First-principles data

Q: What does r2SCAN+rVV10 with HSE06 band edges give for P42/mnm GeO2(110) on Fm-3m ThO2(110)?
A: The hole barrier from GeO2 into ThO2 is -3.30 eV and the electron barrier from ThO2 into GeO2 is -5.58 eV.

Task: estimate the r2SCAN with HSE06 band edges result for crystalline AuPt on amorphous Al2O3 with 2 O/nm² between them (remark: a learned potential made the glass; doubtful).
Answer: ΦBp 2.664 eV

Q: What does r2SCAN+rVV10 with HSE06 band edges give for the K2Te(110) [Fm-3m]/BaO2(001) [I4/mmm] interface?
A: The hole barrier from K2Te into BaO2 is 1.15 eV and the electron barrier from BaO2 into K2Te is 0.07 eV.

Q: What does r2SCAN+rVV10 give for the MgSiAs2(110) [I-42d]/AgGaSe2(110) [I-42d] interface (remark: not checked against measurements)?
A: The hole barrier from MgSiAs2 into AgGaSe2 is 0.06 eV and the electron barrier from AgGaSe2 into MgSiAs2 is 0.69 eV.

Q: What does r2SCAN meta-GGA give for a HfIr3 contact on 6H-SiC(000-1)?
A: The interfacial energy σ is 1.32 J m⁻².

Task: estimate the r2SCAN+rVV10 result for monolayer SnSe on Pt(111) (remark: the sheet didn't stay whole).
Answer: work of separation without relaxation 1.894 J m⁻², interlayer distance 2.314 Å, contact work function 5.857 eV and VL shift on addition of the two-dimensional layer -1.627 eV

Task: estimate the r2SCAN+rVV10 with HSE06 band edges result for Im-3m Nb(110) on P42/mnm GeO2(100) (remark: this method failed a lab check: a barrier's change between two metals on one substrate).
Answer: ΦBn -0.13 eV and ΦBp 3.88 eV

Q: What does r2SCAN+rVV10 give for a film of CoAl(110) [Pm-3m] on Bi2Se3(0001) [R-3m]?
A: The closest atomic contact across the interface is 2.31 Å and the interface dipole Δ is -0.06 eV.

Task: estimate the r2SCAN with HSE06 band edges result for a LaNi5 contact on AlGaN2(000-1) (remark: this method failed its lab check).
Answer: ΦBn 2.74 eV and ΦBp 1.44 eV

Q: What does r2SCAN with HSE06 band edges give for a Li contact on CdZnTe2(001) (remark: this method failed a lab check: a barrier's change between two contacts on one III–V crystal; this method failed a lab check: a barrier's change between two nitrides or other such compounds on Si or Ge)?
A: The ΦBn is -0.43 eV and the ΦBp is 1.91 eV.

Task: estimate the r2SCAN with HSE06 band edges result for a ZrN contact on c-BN(001) (remark: this method failed its lab check).
Answer: ΦBn 3.04 eV and ΦBp 2.74 eV

Q: What does r2SCAN+rVV10 give for a film of Ba2NF(0001) [R-3m] on CaMg2Sb2(0001) [P-3m1]?
A: The ideal work of separation (W_sep) is 0.91 J m⁻², the closest atomic contact across the interface is 1.91 Å and the interface dipole Δ is -0.86 eV.

Task: estimate the r2SCAN+rVV10 with HSE06 band edges result for Pm-3m AuZn(100) on I-43d Sc4C3(100) (remark: this method failed a lab check: a barrier's change between two metals on one substrate).
Answer: ΦBn 0.60 eV and ΦBp 0.37 eV

Task: estimate the r2SCAN with HSE06 band edges result for YSi on Si(001), with segregated La (remark: this method failed its lab check).
Answer: ΦBn 0.31 eV and ΦBp 0.81 eV

Task: estimate the r2SCAN+rVV10 result for a film of Si(111) [Fd-3m] on Ge(111) [Fd-3m].
Answer: closest atomic contact across the interface 2.40 Å

Q: What does r2SCAN+rVV10 give for P63/mmc Zr2InN(0001) on I4/mmm TiAl3(112)?
A: The ideal work of separation (W_sep) is 3.74 J m⁻², the closest atomic contact across the interface is 2.73 Å and the contact potential difference V_CPD is 0.33 eV.